DFT results

Calculations on Ag2CaGeF8 in Cmmm, no. 65 with r2SCAN+SOC yield a calculated band gap of 2.25 eV. Calculations on InCuTiMg(110) surface in P4mm, no. 99 (thickness t = 10.7 Å) with GGA-PBEsol yield a calculated band gap of 0.00 eV. Calculations on In3Ti3Sc(0001) surface in P6_3/m, no. 176 (thickness t = 9.4 Å) with GGA-PBEsol yield a calculated band gap of 0.00 eV. With HSE06, we obtain for the (100) surface of Ba2Sr6Ca in C2/m (6.2 Å film) a calculated band gap of 0.00 eV. With GGA-PBEsol, we obtain for TaCs2Br6 in Fm-3m, no. 225 a calculated band gap of 0.00 eV. Calculations on ordered FeSi0.25Ge0.75 in Im-3m, no. 229 with HSE06 yield a calculated band gap of 0.00 eV. With r²SCAN, we obtain for Ba3NF3(010) surface in P2_1/m, no. 11 (thickness t = 4.0 Å) a calculated band gap of 1.35 eV. Calculations on AlIrLu(10-10) surface in P-62m, no. 189 (thickness t = 6.0 Å) with r2SCAN+SOC yield a calculated band gap of 0.00 eV. Calculations on the (11-20) surface of Mg2InN in P63/mmc (6.4 Å film) with HSE06 yield a calculated band gap of 0.00 eV. Calculations on Ni4Pd4Rh(100) surface in I4/mmm, no. 139 (thickness t = 7.9 Å) with GGA-PBEsol yield a calculated band gap of 0.00 eV. Calculations on CuAu2Ta in P4mm, no. 99 with GGA-PBEsol yield a calculated band gap of 0.00 eV. With LDA, we obtain for AuCuY2Mg3 in Amm2, no. 38 a calculated band gap of 0.00 eV.